Calculated properties

With r2SCAN meta-GGA, we obtain for orthorhombic MnNiSi an electric field gradient V_zz at Mn of -2.03 ×10²¹ V/m², a manganese electric field gradient (EFG) asymmetry parameter of 0.19, a Mn quadrupolar coupling magnitude of 16.2 MHz, a Mn NQR frequency ν_NQR (highest line) of 4.83 MHz, an electric field gradient V_zz at Ni of 0.95 ×10²¹ V/m² and a nickel electric field gradient (EFG) asymmetry parameter of 0.59.